crystal	symmetry	system	theory	longitudinal (P-wave) modulus fed into AMSET [GPa]
As2Te2Se	P21/c	temperature: 600, bands: hse06, carriers: electrons, doping: 19	strained cells' stresses (r2SCAN+rVV10)	36